First-principles data

compound	symmetry	method	bulk modulus [GPa]
Ca2Pt2Al	C2/c	DFT (r2SCAN)	84
ScCoSn	Pnma	DFT (r2SCAN)	88
Ta2Co3Au2	R-3m	DFT (r2SCAN)	174
CrCo6Ga5	Cmmm	DFT (r2SCAN)	183
CaLa2Cu6	P6/mmm	DFT (r2SCAN)	67
CaNiMoO(PO4)2	Pnma	r²SCAN+U	83
CuAsSe	Pbcn	DFT (r2SCAN)	68
Ca5In2As6	Pbam	r²SCAN+rVV10	53
HfNiZn	P-62m	DFT (r2SCAN)	154
Mg5Ga2	Ibam	DFT (r2SCAN)	50
BiTiTeO6	P-31c	DFT (r2SCAN)	140
Cs2Pt	P63/mmc	DFT (r2SCAN)	17